Within PET-OMat-S (machine-learned potential), the (110) surface plane of orthorhombic tridymite (silicon dioxide) [#20] (4.4 Å film) is found to have a surface energy of 0.5 J/m2. In experiments on SiO2 (amorphous), the mean surface energy is 0.26 J/m² (296 K, total surface energy, anhydrous, heat of solution).
Within rev-vdW-DF2, a sheet of monoclinic ordered SnS₀.₇₅Se₀.₂₅ [#6] (2 layers) (remark: doubtful) is found to have a CBM depth below vacuum of 3.7 eV.
Within PET-OMat-S (machine-learned potential), Se-site Cl (ClSe) (next to 3 Nb) in trigonal NbWSe₂Te₂ [#156] (1 in 8) (remark: doubtful: it includes the strain energy of another functional's geometry) is found to have a ΔE_sub of -0.9 eV.
monoclinic InSbGaAl₂As₅ [#8] was studied in PW91 (remark: doubtful: it includes the strain energy of another functional's geometry), where its mixing enthalpy with respect to Cm In₂GaAl₂As₅ and Cm Sb₂GaAl₂As₅ equals 25.23 meV per atom.
The (10-10) surface of Cd3SSe2 [P-3m1] (6.8 Å film) was studied in GGA-PBEsol, where its surface energy equals 0.6 J/m2.
Bi substituting for Sn in SnSi5 [P3m1] (1 in 4) was studied in WC (remark: doubtful: it includes the strain energy of another functional's geometry), where its ΔE_sub equals 1.0 eV.
monoclinic TiSnS₂Se₂ [#8] was studied in r2SCAN+D3(BJ), where its E_form equals -0.9 eV atom⁻¹.
A neutral S interstitial in GeSSe [P3m1] (24-atom cell) was studied in PBE+D3(BJ), where its largest displacement magnitude among host-lattice atoms equals 0.472 Å.
Within GGA-PBEsol, Sn-site Nb (NbSn) in cubic CsRbSnI₆ [#216] (1 in 4) is found to have an a of 11.47 Å, an average distance from the dopant site to its 6 nearest neighbors of 2.770 Å and a change in average atomic volume of -0.865 %.
Within GGA-PBE, Pb-site Au (AuPb) (next to 6 S) in rhombohedral ordered PbS₀.₇₅Se₀.₂₅ [#166] (25% Au) is found to have a calculated widest gap in the density of states around E_F of 0.322 eV and a calculated energy of the lowest unoccupied state relative to the highest occupied state of 0.000 eV.
Within GGA-PBEsol, trigonal TiMoN₂ [#164] is found to have an average DOS within approximately ±0.4 eV of the Fermi level of 0.335 states/eV per atom.
HfTaSi4 [P21/m] was studied in GGA-PBEsol, where its E_form equals -0.5 eV atom⁻¹.
Within optB88-vdW, a trigonal ZrTaN₂(101̄0) slab [#164] (7.8 Å film) is found to have a calculated bandgap energy of 0.0 eV.
a rhombohedral Ga₃Al₂As₄Sb(112̄0) slab [#160] (8.2 Å film) was studied in vdW-DF-cx, where its CBM depth below vacuum equals 4.0 eV.
Within GGA-PBE, Pt-site Ni (NiPt) (4-fold site) in orthorhombic Pt₂Pd₄GeSi₂ [#38] (1 in 8) is found to have an a of 3.584 Å, a lattice parameter b of 11.20 Å, a unit cell dimension c of 6.641 Å, an average distance from the dopant site to its 4 nearest neighbors of 2.405 Å and a change in average atomic volume of -1.429 %.
Within MACE-MPA-0 (machine-learned potential), monoclinic Hf₃ScGa₂Al₂ [#12] is found to have an incompressibility of 101 GPa.
Within Stillinger-Weber (force field), orthorhombic Zn₃CdTe₂Se₂ [#42] is found to have an incompressibility of 64 GPa.
a monoclinic ScGa₂Al₃N₆(010) slab [#12] (13.4 Å film) was studied in MACE-MPA-0+D3(BJ) (machine-learned potential), where its surface energy equals 2.8 J/m2.
Within LDA, a sheet of PtTe [R-3m] (3 layers) is found to have a work function φ of 4.8 eV.
Within PBEsol+D3, a sheet of rhombohedral ordered GaTe₀.₅Se₀.₅ [#160] (4 layers) (remark: doubtful) is found to have an ionization potential (IP) of 5.4 eV.
η-diiron carbide was studied in GGA-PBEsol, where its volume equals 9 Å³ per atom.
a monoclinic NaSb(001) slab [#14] (16.4 Å film) was studied in SevenNet-0 (machine-learned potential), where its surface energy equals 0.1 J/m2.
Within GGA-PBE, Ge substituting for In (next to 1 As and 3 P) in In3Al2P2As3 [Cm] (1 in 9) is found to have an a of 7.218 Å, a lattice parameter b of 4.165 Å, a unit cell dimension c of 17.21 Å, an average distance from the dopant site to its 4 nearest neighbors of 2.479 Å and a change in average atomic volume of -0.432 %.
Within PET-OMAD-S (machine-learned potential), GaAl5N6 [P31m] is found to have a volume of 11 Å³ per atom.
Within GGA-PBE, Ti2TaNbB8 [Pmmm] is found to have an average DOS within approximately ±0.4 eV of the Fermi level of 0.250 states/eV per atom.
triclinic Li₂BaSrB₆S₁₂ [#1] was studied in GGA-PBE, where its mean Sr–neighbor distance (10 nearest neighbors) equals 3.271 Å.
A (0001) film of Au₂InGa₂ (about 13 Å thick (on the ordered crystal's own axes), with Sn for the outermost Ga) was studied in GGA-PBEsol, where its average DOS within approximately ±0.2 eV of the Fermi level equals 0.555 states/eV per atom.
Within r²SCAN, O-site N (NO) (2-fold site) in tetragonal PbCaTa₂O₆ [#121] (8.33% N) is found to have an average DOS within approximately ±0.4 eV of the Fermi level of 0.299 states/eV per atom.
Within PET-MAD-S 1.6 (machine-learned potential), orthorhombic MgIn₃Pt₄Zn₄ [#25] is found to have a volume of 17 Å³ per atom.
tetragonal BaCu₃Ga₄ [#123] was studied in GGA-PBE, where its a equals 4.336 Å and its unit cell dimension c equals 8.271 Å.
The (001) surface of GaNbO4 [C2/m] (18.9 Å film) was studied in GGA-PBEsol, where its CBM depth below vacuum equals 3.6 eV.
Within GGA-PBEsol, a neutral vacancy on the Zr sublattice (VZr) in cubic Ba₂ZrTiO₆ [#225] (40-atom cell) is found to have an avg. 1NN radial relaxation around the defect (+ outward, − inward) of 0.110 Å and a largest displacement magnitude among host-lattice atoms of 0.135 Å.